Mn3Co3Si2 (R3m), (11-20) surface, 9.8 Å film by r²SCAN → E_surf 1.90 J/m2
Ta2Si (I4/mcm), (100) facet, 15.3 Å film by TM (remark: doubtful: it includes the strain energy of another functional's geometry) → E_surf 3.72 J/m2
LaPdAuGe2 (P4/nmm), (100) facet, 8.8 Å film by HSE12 (remark: doubtful: it includes the strain energy of another functional's geometry) → E_surf 1.18 J/m2
PtTe (P4_2/mmc), (101) facet, 10.2 Å film by r²SCAN+SOC (remark: doubtful: it includes the strain energy of another functional's geometry) → E_surf 0.60 J/m2
LiCe2O3H (Immm), (100) facet, 5.2 Å film by GGA-PBEsol → E_surf 1.27 J/m2
Sc3In2Te6 (C2/m), (110) facet, 5.9 Å film by HSE06 (remark: doubtful: it includes the strain energy of another functional's geometry) → E_surf 0.39 J/m2
La3Al2Sn2 (Immm), (100) facet, 6.6 Å film by GGA-PBEsol → E_surf 1.10 J/m2
Mg8La (I4/mmm), (110) surface, 6.8 Å film by HSE06 (remark: doubtful: it includes the strain energy of another functional's geometry) → E_surf 0.73 J/m2
Sr2TiPtO6 (I4/m), (100) facet, 8.2 Å film by SevenNet-0+D3(BJ) (machine-learned potential) → E_surf 1.32 J/m2
Au2Pd3Sn2 (C2/m), (001) facet, 19.6 Å film by HSE06 (remark: doubtful: it includes the strain energy of another functional's geometry) → E_surf 0.89 J/m2
ordered In0.5Al0.5Se (R3m), (11-20) facet, 5.6 Å film by PET-OMat-S (machine-learned potential) → E_surf 0.22 J/m2
BaYPt2 (P4/mmm), (110) facet, 10.1 Å film by r²SCAN → E_surf 0.75 J/m2
Mo2Zn (P-3m1), (10-10) surface, 19.1 Å film by GGA-PBEsol → E_surf 3.19 J/m2
Y2GaTe (Cmcm), (001) facet, 6.2 Å film by GGA-PBEsol → E_surf 1.16 J/m2
LaSnSe (I4/mmm), (100) surface, 8.4 Å film by r²SCAN → E_surf 0.83 J/m2
Rh2In2Sn (P4/mbm), (101) facet, 11.4 Å film by optPBE-vdW (remark: doubtful: it includes the strain energy of another functional's geometry) → E_surf 1.03 J/m2